DFT results

Calculations on a lone Na adatom on Cl/Si(111) with every first-layer Si atom bearing one Cl with HSE06//r²SCAN+rVV10 (remark: the same calculation in r2SCAN+rVV10 missed its lab check on barriers; the program warned about an electronic state; may depend on the cell and k-mesh) yield a lowest hopping diffusion barrier of 0.161 eV.
With DFT-HSE06, we obtain for a complex of a fluorine-on-oxygen substitution and a scandium-on-hafnium substitution (FO–ScHf) in polar orthorhombic HfO2 (space group Pca21) (charge -1, spin 1/2, on the O site with 3 Hf at a mean 2.10 Å, about C1 symmetry, nucleus: Hf with 7 O at 2.06 to 2.25 Å, 3.44 Å from the atom with the most spin) (remark: hardly checked against measurements for such a metal; this charge is never the stable one; the electron may be partly the host's own; the orbital term is left out, and may be large; the isotropic part lacks core polarization) an isotropic hyperfine coupling constant of ¹⁷⁷Hf of -9.39 MHz and a dipolar ¹⁷⁷Hf hyperfine coupling constant T (A∥ = a_iso + 2T) of 1.83 MHz.
Calculations on an O vacancy near the interface of GeO2 on Ge(111) (2.3 Å into the amorphous GeO2 from interface 1, at a site bonded to 2 Ge) with DFT-HSE06 (remark: one site in one model; this method missed its lab check) yield an a_iso (73Ge, atom with the most spin, q = +1) of -328.9 MHz.
Calculations on SiH3SiHSiH3 adsorbed on Si-terminated IrSi(011) (axes b < a < c) precovered with 4.4 PF3 per nm² (1.57 nm² cell) with optB88-vdW//rev-vdW-DF2 (remark: the same calculation in rev-vdW-DF2 missed its lab check on clean surfaces; an adsorbate has partly split) yield a formation energy w.r.t. SiH4(g) + H2(g) of -0.62 eV.
With DFT-HSE06, we obtain for a Si atom (bonded to 3 O at 1.61 to 1.63 Å and 1 Si at 2.48 Å; 1.2 Å from the defect's centre; 2.1 Å into the amorphous SiO2 from the interface) at an O vacancy (charge 0; 1.0 Å into the amorphous SiO2 from the interface) in a stack of SiO2/Si(111) (remark: one small model of the interface) an IAO atomic charge of silicon in the electronic ground state of 1.50 e.
Calculations on an antimony-on-selenium substitution (SbSe) in rhombohedral Bi2Se3 (on the 6c site with 3 Bi neighbours at a mean 2.85 Å) with r²SCAN+rVV10 yield a nearest-neighbour distance d_NN of Sb (neighbour: Se), charge +5 of 2.57 Å, an off-center distance of the Sb dopant, charge state +5 of 1.46 Å, a nearest-neighbour distance d_NN of Sb (neighbour: Bi), charge -1 of 2.97 Å and an off-center distance of the Sb dopant, charge state -1 of 0.39 Å.
With PBEsol ΔSCF on r²SCAN+rVV10 geometries, we obtain for a Cl atom (bonded to Si, and to Ni of the surface) of intact adsorbed SiCl2 on clean (010)-oriented NiSi surface (Pnma convention, b shorter than a and c) (coverage 0.89 per nm²) (remark: not checked against measurements; the thin slab distorts; the surface is metastable, as it has a lower form; at best metastable, as a reacted form is lower) a BE(Cl 2p3/2) + Φ(adsorbate-free surface) − BE(Cl 2p3/2, Cl bonded to Si in SiCl2 gas) of -2.18 eV.
Calculations on a complex of a fluorine-on-oxygen substitution and hydrogen in an interstitial position (F_O–H_i) in alpha-quartz GeO2 (space group P3121) (charge +1, spin 1/2, about C1 symmetry, nucleus: Ge with 3 O at 1.76 to 1.94 Å, part of the defect and with the most spin) with DFT-HSE06 (remark: this charge is never the stable one) yield a ⁷³Ge quadrupolar coupling constant of -68.1 MHz, an EFG asymmetry parameter η of 0.05, an integrated spin magnetization in the atom's Voronoi volume of 0.477 electrons, a s contribution to the site's PAW-sphere spin magnetisation of 0.239 electrons, a p-orbital spin population in the atom's PAW sphere of 0.140 electrons and an atomic d spin population ρ_d (PAW sphere) of 0.003 electrons.
Calculations on the reaction H* + H* → H2(g) (recombinative desorption) at two top atoms that face each other across a trough (Si-H and Ge-H) on (110) face of silicon capped with hydrogen atoms (1.25 nm² cell) with r²SCAN+rVV10 (remark: not checked against measurements) yield a net reaction energy to the desorbed, separated products of 2.01 eV, an energy change of reaction up to the adsorbed products of 1.99 eV and a desorption energy of the gaseous product of 0.02 eV.
Calculations on tin interstitial in amorphous Ru80P20 (relaxed from the largest voids, mean over sites) with DFT-r2SCAN (remark: a learned potential made the glass) yield an atoms-in-molecules (AIM) charge on Sn in its relaxed site of 0.68 e, a Bader volume of Sn at rest of 15.2 Å3, an atomic magnetic moment of Sn at a local energy minimum of 0 Bohr magnetons and an equilibrium distance between Sn and the closest atom of 2.60 Å.
Calculations on the reaction Al(N(CH3)2)3Cl* → Al(N(CH3)2)2Cl* + N(CH3)2* on Al-terminated Ni2Al3(10-11) with rev-vdW-DF2 (remark: this method missed its lab check) yield an E_a from the adsorbed reactant of 0.57 eV.
With DD-PBE0 on HSE06 geometries, we obtain for a complex of a calcium-on-aluminum substitution and a zirconium-on-aluminum substitution (CaAl–ZrAl) in aluminum nitride AlN (charge +1, spin 1/2, about C1 symmetry, nucleus: Al with 4 N at 1.86 to 1.94 Å, 1.94 Å from the atom with the most spin) (remark: the isotropic part lacks core polarization) a ²⁷Al Fermi contact coupling A_iso of -20.4 MHz and an axial part b of the aluminum-27 hyperfine interaction (A∥ = A_iso + 2b) of 0.89 MHz.